| crystal | space group | case | functional | remark | result |
|---|---|---|---|---|---|
| ordered In₀.₂₅Al₀.₇₅As | P-43m | Ba_Al, atomically ordered alloy | r²SCAN | the spin is unsure | number of unpaired electrons (q = 0) 1; number of unpaired electrons (q = -1) 0.0 |
| ordered AlSb₀.₅As₀.₅ | P-4m2 | C_Al, atomically ordered alloy | r²SCAN+rVV10 | - | number of unpaired electrons (q = +1) 0.0; number of unpaired electrons (q = 0) 1; number of unpaired electrons (q = -1) 0.0; C local moment for q = 0 (PAW sphere) 0.12 μB |
| orthorhombic PZO | - | W_Pb, Wyckoff letter h, multiplicity 4, 8-fold coordinated by O, mean bond length 2.73 Å | r²SCAN | the spin is unsure | number of unpaired electrons (q = +4) 0.0; number of unpaired electrons (q = +2) 2; number of unpaired electrons (q = 0) 0.0; number of unpaired electrons (q = -1) 3; number of unpaired electrons (q = -2) 2; number of unpaired electrons (q = -4) 0.0 |
| ordered Mg₀.₅Zn₀.₅O | Pmc2₁ | Be_Mg, atomically ordered alloy | r²SCAN | - | number of unpaired electrons (q = +1) 1; number of unpaired electrons (q = 0) 0.0 |